WSi2, (101) film, about 9 Å thick, with As for the outermost Si; DFT (PBEsol); electron work function: 4.63 eV
CdO, film, in (110) orientation,, approximately 8 Å thick, with Hg on the outermost Cd sites; DFT (PBEsol) (remark: doubtful); electron work function: 5.44 eV
HgSiCSe, free-standing 2D crystal, +1.5% in-plane biaxial strain; DFT (PBE); N(E) within ~0.4 eV of EF: 0.346 states/eV per atom
vulcanite (CuTe) in Pmmn, no. 59, neutral Cu vacancy, 32-atom simulation cell, Cu-rich chemical potentials; PBE+D3(BJ); E_f: 0.37 eV